TASK gives Be2Zn2STe3 (Pmm2) (at 1.5 GPa) a calculated band gap of 2.7 eV. PET-OMat-S (machine-learned potential) gives tetragonal CoPd$_3$ (P4/nmm) a shear modulus (VRH average) of 55.02 GPa, a Hill Young's modulus E$_H$ of 148.7 GPa, a C$_{11}$ of 269.6 GPa, a C$_{12}$ of 89.08 GPa, a C$_{13}$ of 144.0 GPa and a C$_{33}$ of 205.4 GPa. HSE06 hybrid DFT predicts that tetragonal ordered Zn$_{0.2}$Cd$_{0.8}$Se (I$\bar{4}$) has a calculated direct band gap of 1.697 eV. r2SCAN meta-GGA predicts that orthorhombic In$_3$S$_4$ (Cmmm) (-3% uniaxial strain along [010], other dimensions held) has a mean nearest-neighbour distance of 2.598 angstrom, a shortest S nearest-neighbour distance of 2.589 angstrom and a maximum distance from S to its first-shell neighbors of 2.733 angstrom. r2SCAN meta-GGA gives GeSe2 (Fdd2) (-2.4% biaxial strain in the (100) plane) an E$_{strained}$ − E$_{unstrained}$ of 4.159 meV atom⁻¹ and a mean in-plane stress σ$_∥$ (positive = tensile) of -0.889 GPa. HSE06+D3 gives C20H16Br2 (P-1) (+1.5% biaxial strain in the (001) plane, other dimensions held) (remark: doubtful) a directional harmonic mean hole mass ⟨1/m$_h$*⟩⁻¹ of 6.501 m₀. r²SCAN+D3(BJ) predicts that SeO2 (P212121) (+2.4% shear strain between [100] and [001]) (remark: doubtful) has a conduction-band effective mass of 1.49 m₀. HSE06 hybrid DFT gives tetragonal Pb$_2$ScO$_3$F (P4/nmm) a density ρ of 7.973 g/cc, a mean nearest-neighbour distance of 2.180 angstrom and a length of lattice vector a of 4.093 angstrom. DFT (PBEsol) predicts that trigonal Cd$_3$Hg$_2$ZnTe$_6$ (P3m1) has a density ρ of 6.567 g/cc, a mean nearest-neighbour distance of 2.763 angstrom, a length of lattice vector a of 4.526 angstrom, a length of lattice vector c of 22.37 angstrom and a mean Te-site bond distance (CN = 4) of 2.781 angstrom. SevenNet-0 (machine-learned potential) predicts that tetragonal TiAgPtAl (I$\bar{4}$m2) (remark: without LO-TO splitting) has a highest-frequency Γ mode without LO–TO splitting of 225 cm^-1. DFT (PBEsol) gives Co3Ga2B2 (Cmmm) a ΔH$_f$ of -0.3 eV/atom. DFT (PBEsol) gives rhombohedral Pd$_4$ZnO$_8$ (R$\bar{3}$m) a D(E) averaged from about 0.4 eV below to about 0.4 eV above E$_F$ of 0.559 states/eV per atom.